First-principles data

monoclinic hafnium dioxide, complex formed by W on the Hf site and a vacant O site, 3-fold Hf-coordinated O site, mean distance 2.08 Å, total magnetic moment 2 μB for q = -2 and 1 μB for q = -3 by HSE06 (remark: the spin is unsure; such barriers missed their lab check, and real ones can be far lower) → ΔE_b for electron capture, q = -2 (classical, from potential energy curves along the configuration coordinate) 0.00 eV, E_b (Marcus), electron capture, q = -2 0.00 eV
4H-carborundum (space group P63mc, No. 186), complex formed by Ge on the Si site and a H interstitial defect, Si(k) site, total magnetization 1 μ_B (q = 0) and 0 μ_B (q = -1) by HISS (remark: one charge is never the lowest (negative U); the pair isn't bound at some charges; such barriers missed their lab check, and real ones can be far lower) → ΔE_b for electron capture, q = 0 (classical, from potential energy curves along the configuration coordinate) 0.70 eV, E_b (Marcus), electron capture, q = 0 0.63 eV, Marcus hole-capture barrier, q = -1 0.16 eV